Computed values

The reaction O-SiCl3* + H2O2 → O-SiCl2(OOH)* + HCl (co-reactant's ligand exchange; following O-H* + SiCl4 → O-SiCl3* + HCl; the grafted Si is bonded to one O of the surface) on (101) surface of α-cristobalite SiO2 with 4.9 Q³ silanols per nm² (cell area 1.63 nm²) was studied in transition-state theory on rev-vdW-DF2//r2SCAN+rVV10 (remark: r2SCAN+rVV10 missed its lab check on barriers), where its log10 of the rate constant of crossing the barrier in s⁻¹ (from the adsorbed state, 300 °C) equals 4.6 and its log10 of the rate constant of crossing the barrier in s⁻¹ (from the adsorbed state, 400 °C) equals 5.5.
The reaction SiH3CH3(g) → SiH3* + CH3* (dissociative adsorption) at the two atoms of the upper terrace's last dimer (bare Si and bare Si) on otherwise hydrogen-terminated Si(001) 2x1 surface with rebonded SB-type steps (4.73 nm² supercell) was studied in transition-state theory on rev-vdW-DF2//r2SCAN+rVV10 (remark: r2SCAN+rVV10 missed its lab check on barriers; a bare dimer is flat rather than buckled in some state), where its log10 of the rate constant of crossing the barrier in s⁻¹ (from the adsorbed state, 800 °C) equals 6.8.